Relaxed structures from a DFT study of Be on Ta's site in Ta2O5 (C2/c)

They can include metastable forms and reference structures, such as a clean host or a free molecule. Learned potentials proposed many of the starting structures, and made any amorphous part.

A periodic cell (BeO50Ta19, charge +1), relaxed in DD-RSH-CAM with forces of up to 0.17 eV/Å left:
70
Lattice="6.4114 -7.3006 0.0282 -7.7548 -2.4335 5.341 -5.068 -7.3006 -5.3974" pbc="T T T"
Ta -0.558 -13.478 -4.163
Ta -3.612 -10.923 -4.071
O -5.301 -6.837 -4.014
Be -3.733 -6.982 -3.71
O -1.769 -14.914 -3.361
O -1.802 -10.058 -3.415
O 2.304 -11.811 -2.89
O -4.296 -9.477 -2.855
O -0.771 -12.399 -2.636
O -7.217 -9.988 -2.62
O -0.834 -7.525 -2.647
O -3.284 -11.777 -2.116
O -3.314 -7.056 -2.098
O 3.153 -9.388 -2.015
Ta -1.336 -10.866 -1.61
Ta -7.851 -8.488 -1.549
Ta -1.515 -6.161 -1.45
O 0.423 -10.269 -1.424
O -6.096 -7.864 -1.371
O 0.274 -5.451 -1.411
Ta -4.172 -13.176 -1.337
O -6.038 -12.838 -1.302
Ta -4.299 -8.565 -1.276
Ta 2.201 -10.918 -1.151
Ta 2.065 -6.026 -1.214
O -2.603 -14.278 -0.667
O -8.869 -11.849 -0.746
O -2.436 -9.411 -0.735
O -2.463 -4.556 -0.677
O 3.983 -6.973 -0.626
O -4.943 -5.121 -0.161
O 1.402 -2.701 -0.224
O -4.944 -10.024 -0.132
O 1.467 -7.522 -0.091
O -1.473 -11.849 -0.006
O -7.934 -9.425 0.039
O -7.855 -14.386 0.055
O -1.484 -7.059 0.094
O -1.461 -2.21 0.068
O -3.996 -12.519 0.598
O -10.447 -10.148 0.607
O -3.957 -7.638 0.634
O 2.398 -5.149 0.615
O -3.955 -2.752 0.591
Ta -8.599 -10.877 1.104
Ta -8.475 -5.919 1.096
Ta -2.157 -8.568 1.231
Ta -2.078 -3.68 1.238
O -6.802 -11.585 1.275
O -0.338 -9.166 1.308
O -6.766 -6.724 1.251
Ta -4.969 -6.085 1.411
O -0.327 -4.335 1.352
Ta -5.052 -10.945 1.45
Ta 1.413 -8.471 1.465
O -11.008 -7.599 1.58
O -3.14 -10.067 1.989
O -9.696 -7.46 2.021
O -3.109 -5.2 1.983
O -5.602 -4.608 2.525
O -5.618 -9.488 2.579
O 0.781 -7.059 2.641
O -8.528 -5.065 2.69
O -2.152 -7.562 2.757
O -4.634 -6.972 3.314
O -4.636 -2.094 3.302
Ta -2.799 -10.925 3.914
Ta -2.788 -6.1 3.911
O -1.019 -10.246 3.972
Ta -5.667 -3.599 4.074

A periodic cell (BeO50Ta19, charge +1, net moment 2 μB), relaxed in HSE06 with forces of up to 0.12 eV/Å left:
70
Lattice="6.4114 -7.3006 0.0282 -7.7548 -2.4335 5.341 -5.068 -7.3006 -5.3974" pbc="T T T"
Ta -0.906 -13.327 -4.141
Ta -3.683 -10.862 -4.035
O -5.365 -6.718 -4.017
O -1.777 -14.92 -3.382
O -1.783 -10.072 -3.415
Be -4.1 -6.068 -3.165
O -4.284 -9.413 -2.891
O 1.952 -11.925 -2.696
O -0.839 -12.394 -2.565
O -7.179 -10.003 -2.591
O -0.878 -7.526 -2.627
O -3.313 -11.751 -2.103
O 3.128 -9.405 -2.047
O -3.386 -6.891 -1.982
Ta -1.35 -10.758 -1.573
Ta -7.85 -8.509 -1.529
O -6.083 -7.784 -1.458
Ta -1.505 -6.14 -1.4
O 0.279 -5.416 -1.409
Ta -4.146 -13.204 -1.346
O -6.008 -12.83 -1.297
O 0.363 -10.122 -1.339
Ta -4.325 -8.506 -1.268
Ta 2.063 -6.078 -1.293
Ta 2.136 -10.93 -1.231
O -8.795 -11.918 -0.771
O -2.453 -9.348 -0.767
O -2.511 -14.234 -0.701
O 3.918 -6.988 -0.677
O -2.46 -4.52 -0.708
O 1.397 -2.75 -0.25
O -4.957 -10.008 -0.18
O 1.436 -7.516 -0.092
O -4.949 -5.091 -0.1
O -1.442 -11.77 0.039
O -7.737 -14.466 0.089
O -7.828 -9.406 0.069
O -1.444 -7.044 0.14
O -1.458 -2.18 0.095
O -10.276 -10.275 0.466
O -3.981 -12.553 0.603
O -3.947 -7.662 0.648
O 2.459 -5.164 0.678
O -3.945 -2.749 0.699
Ta -8.595 -10.887 1.109
O -10.614 -7.959 1.124
Ta -8.405 -5.891 1.072
O -6.768 -11.66 1.24
O -6.739 -6.769 1.25
Ta -2.133 -3.67 1.239
O -0.355 -9.227 1.306
Ta -2.169 -8.577 1.254
O -0.344 -4.341 1.336
Ta -5.045 -11 1.389
Ta 1.393 -8.535 1.438
Ta -4.955 -6.076 1.439
O -9.604 -7.567 1.845
O -3.149 -10.096 1.962
O -3.064 -5.245 1.998
O -5.671 -9.502 2.511
O -5.584 -4.626 2.526
O 0.79 -7.084 2.645
O -8.554 -5.131 2.721
O -2.111 -7.614 2.789
O -4.619 -2.083 3.325
O -4.609 -7.008 3.353
Ta -2.82 -10.933 3.918
Ta -2.742 -6.116 3.938
O -1.038 -10.241 3.978
Ta -5.68 -3.589 4.093

A periodic cell (BeO50Ta19, charge +1, net moment 2 μB), relaxed in DD-RSH-CAM with forces of up to 0.14 eV/Å left:
70
Lattice="6.4114 -7.3006 0.0282 -7.7548 -2.4335 5.341 -5.068 -7.3006 -5.3974" pbc="T T T"
Ta -0.924 -13.314 -4.151
Ta -3.683 -10.848 -4.024
O -5.366 -6.698 -3.995
O -1.777 -14.906 -3.372
O -1.783 -10.061 -3.407
Be -4.103 -6.067 -3.131
O -4.272 -9.418 -2.875
O 1.965 -11.935 -2.667
O -0.849 -12.38 -2.586
O -7.195 -9.989 -2.612
O -0.898 -7.517 -2.646
O -3.315 -11.757 -2.116
O 3.128 -9.412 -2.055
O -3.392 -6.899 -1.972
Ta -1.353 -10.761 -1.578
Ta -7.854 -8.515 -1.538
Ta -4.144 -13.202 -1.352
O -6.083 -7.818 -1.448
Ta -1.508 -6.145 -1.406
O 0.282 -5.448 -1.407
O -6.004 -12.861 -1.299
O 0.361 -10.149 -1.336
Ta -4.323 -8.513 -1.255
Ta 2.068 -6.087 -1.293
Ta 2.138 -10.929 -1.219
O -8.785 -11.929 -0.764
O -2.453 -9.358 -0.76
O -2.524 -14.242 -0.695
O 3.922 -6.995 -0.671
O -2.46 -4.529 -0.699
O -4.942 -10.004 -0.163
O 1.414 -2.742 -0.234
O 1.455 -7.509 -0.079
O -4.934 -5.08 -0.082
O -1.462 -11.785 0.016
O -7.839 -9.416 0.049
O -7.76 -14.471 0.072
O -1.457 -7.055 0.12
O -1.473 -2.192 0.071
O -10.26 -10.275 0.443
O -3.985 -12.547 0.588
O -3.945 -7.659 0.642
O 2.458 -5.159 0.673
O -3.944 -2.738 0.691
Ta -8.593 -10.884 1.1
Ta -8.412 -5.893 1.062
O -6.762 -11.631 1.241
Ta -2.171 -8.573 1.249
O -10.606 -7.953 1.161
O -6.737 -6.734 1.247
Ta -2.138 -3.667 1.231
O -0.353 -9.198 1.306
O -0.345 -4.306 1.337
Ta -5.037 -10.999 1.394
Ta 1.395 -8.528 1.443
Ta -4.948 -6.072 1.443
O -9.603 -7.555 1.864
O -3.148 -10.086 1.968
O -3.062 -5.236 2.002
O -5.656 -9.511 2.524
O -5.566 -4.638 2.54
O 0.805 -7.085 2.649
O -8.568 -5.117 2.694
O -2.124 -7.605 2.77
O -4.61 -7.016 3.345
O -4.621 -2.091 3.311
Ta -2.822 -10.938 3.909
Ta -2.744 -6.122 3.935
O -1.037 -10.273 3.976
Ta -5.677 -3.598 4.093
